Computed values

anatase TiO2 (space group I41/amd), Ni on Ti's site, charge +1, spin 1/2, about Cs symmetry, nucleus: Ti with 6 O at 1.81 to 2.17 Å, 2.17 Å from the atom with the most spin
functional: DD-PBE0 on HSE06 geometries
remark: not checked against measurements; a lower, rearranged state exists
e²qQ/h of ⁴⁷Ti: 31.0 MHz